molybdenum mononitride (No. 62)
functional: rev-vdW-DF2
mean density of states in a window of roughly ±0.4 eV centred on E_F: 0.425 states/eV per atom

VW (No. 221)
functional: PET-OMat-S (machine-learned potential)
mean atomic volume: 14.7 Å³ per atom

ZnCd4Te5 (No. 119)
functional: DFT-PBEsol
remark: doubtful
average ε_∞: 9.085
κ_l,avg (300 K): 4.246 W/(m·K)
in-plane (⊥ c) lattice thermal conductivity at 300 K: 4.634 W/(m·K)
average κ_L at 300 K (isotopically pure): 4.307 W/(m·K)
long-wavelength index of refraction (isotropic average): 3.014

Fr2PI4Br (I4mm)
functional: DFT-PBEsol
isotropic aggregate V_S: 0.979 km/s
Debye temperature from elastic wave velocities: 90.83 K

Sn2Pt2S7Te (Cm)
functional: DFT-PBEsol
mean atomic volume: 22.8 Å³ per atom

SrMgPdZn (R3m)
functional: MACE-MPA-0 (machine-learned potential)
mean atomic volume: 25.2 Å³ per atom

Bi2S2Te (No. 8)
functional: PET-OMAD-S+D3(BJ) (machine-learned potential)
mean atomic volume: 26.2 Å³ per atom

Rh2LaB2O (No. 139)
functional: MACE-MPA-0 (machine-learned potential)
lowest Γ-point phonon frequency excluding acoustic modes (imaginary reported as negative): 89.88 1/cm